Formula & Case & Method & Remark & Result \\
\hline
amorphous InGaZnO4 of low density (5.53 g/cm³) & O atom (bonded to 2 In and 1 Zn at 1.85 to 2.10 Å), defect-free, quenched sample 2 & r²SCAN & such values missed their lab check; a learned potential made the glass & ¹⁷O quadrupole coupling C_Q (eQV_zz/h) 3.90 MHz; EFG tensor asymmetry 0.53 \\
a-SiO$_2$ with a surface OH coverage of 4.1 per nm² & reaction O-H* + Ru(EtCp)2 → O-Ru(EtCp)* + EtCpH (Ru(EtCp)2 = bis(ethylcyclopentadienyl)ruthenium) at a full inhibitor layer of benzotriazole (bound by benzotriazole + OH* → C6H4N3* + H2O; 2.1 per nm²), supercell area of 1.45 nm² & HSE06-D3(BJ)//r²SCAN+rVV10 & not checked against measurements; an unconfirmed saddle; one patch of a glass that a learned potential made; the slab has a lower form & transition-state energy relative to the separated reactants 1.61 eV; energy barrier with respect to the adsorbed state 2.71 eV \\